Q: What does PBEsol give for Cs2GeBr3Cl2I [Cm]?
A: The formation enthalpy is -1.32 eV per atom.

Task: estimate the rMS-RPBEl result for hexagonal BaHfAs2 [P63/mmc] (remark: doubtful: it includes the strain energy of another functional's geometry).
Answer: formation enthalpy -1.08 eV per atom

Q: What does r2SCAN+D3(BJ)-ATM give for a sheet of Zr3TaS8 [R-3m] (1 layer)?
A: The formation enthalpy is -1.63 eV per atom.

Task: estimate the r2SCAN+D3(BJ) result for Pd4Cu5 [I4/mmm].
Answer: formation enthalpy -0.08 eV per atom

Task: estimate the BEEF-vdW result for Mo6Ag [Fmmm] (remark: doubtful: it includes the strain energy of another functional's geometry).
Answer: formation enthalpy 0.15 eV per atom

Q: What does LDA give for monoclinic ScZrFeSi2 [C2/m] (remark: doubtful: it includes the strain energy of another functional's geometry)?
A: The formation enthalpy is -0.92 eV per atom.

Task: estimate the r2SCAN+rVV10 result for orthorhombic Sc2CoAs [Amm2] (remark: doubtful: it includes the strain energy of another functional's geometry).
Answer: formation enthalpy -0.85 eV per atom

Q: What does MACE-MPA-0 (machine-learned potential) give for tetragonal Nb4Fe2NiPtSn4 [I-4]?
A: The formation enthalpy is -0.29 eV per atom.

Task: estimate the r2SCAN result for rhombohedral InB4N4P [R3m].
Answer: formation enthalpy -0.22 eV per atom

Q: What does PET-OMAD-S (machine-learned potential) give for IrRh2Pt [P4/mmm]?
A: The formation enthalpy is -0.04 eV per atom.

Q: What does LDA give for BaIrSnGe [P4/nmm] (remark: doubtful: it includes the strain energy of another functional's geometry)?
A: The formation enthalpy is -0.54 eV per atom.

Task: estimate the PBEsol result for monoclinic YRhBi2 [C2/m].
Answer: formation enthalpy -0.58 eV per atom

Task: estimate the r2SCAN result for monoclinic FrRbK2Br3Cl [Pm].
Answer: formation enthalpy -2.09 eV per atom

Q: What does SOGGA give for Lu3ScGe4 [Cm]?
A: The formation enthalpy is -0.90 eV per atom.

Q: What does r2SCAN+SOC give for hexagonal ZnWN2 [P63/mmc] (remark: doubtful: it includes the strain energy of another functional's geometry)?
A: The formation enthalpy is -0.39 eV per atom.

Q: What does r2SCAN give for tetragonal Ti2Te [I4/mmm]?
A: The formation enthalpy is -0.46 eV per atom.

Task: estimate the PET-MAD-S 1.6 (machine-learned potential) result for hexagonal TiNbCN [P-6m2].
Answer: formation enthalpy -1.17 eV per atom

Task: estimate the r2SCAN result for tetragonal Mg2OS [I-42d].
Answer: formation enthalpy -2.20 eV per atom

Task: estimate the r2SCAN result for triclinic Cu2Mo2O7 [P-1].
Answer: formation enthalpy -1.64 eV per atom

Task: estimate the PBEsol result for triclinic Ru4Ta3NbC6 [P1].
Answer: formation enthalpy -0.16 eV per atom

Task: estimate the rVV10 result for an isolated sheet of monoclinic PbMnBr4 [P2/m] (1 layer).
Answer: formation enthalpy -0.99 eV per atom

Task: estimate the PET-OMat-S (machine-learned potential) result for triclinic As7P [P1] (remark: doubtful: it includes the strain energy of another functional's geometry).
Answer: formation enthalpy 0.05 eV per atom

Task: estimate the r2SCAN result for tetragonal ordered CdS0.2Se0.8 [I-4m2].
Answer: formation enthalpy -0.77 eV per atom

Q: What does MACE-MPA-0 (machine-learned potential) give for hexagonal ScPdGa [P-6m2]?
A: The formation enthalpy is -0.81 eV per atom.

Task: estimate the r2SCAN+D3(BJ) result for a sheet of Hf3V2S10 [C2/m] (1 layer).
Answer: formation enthalpy -1.45 eV per atom

Task: estimate the PET-OMat-S (machine-learned potential) result for tetragonal Rh4PtAl5 [P4/mmm].
Answer: formation enthalpy -1.05 eV per atom

Q: What does SCAN+rVV10 give for monoclinic Ta3V2S8 [C2/m] (remark: doubtful: it includes the strain energy of another functional's geometry)?
A: The formation enthalpy is -1.19 eV per atom.

Q: What does PBEsol give for Sr3Zn6Ga3Pb2Ge [Fmm2]?
A: The formation enthalpy is -0.32 eV per atom.

Task: estimate the r2SCAN result for tetragonal Cs3RbMg4P4 [I4mm].
Answer: formation enthalpy -0.78 eV per atom

Q: What does MS1 give for HfZrAsP [P-6m2] (remark: doubtful: it includes the strain energy of another functional's geometry)?
A: The formation enthalpy is -1.30 eV per atom.

Task: estimate the PBEsol result for orthorhombic CuTa2O6 [Imm2].
Answer: formation enthalpy -2.30 eV per atom

Task: estimate the WC result for rhombohedral YBiO3 [R-3].
Answer: formation enthalpy -2.43 eV per atom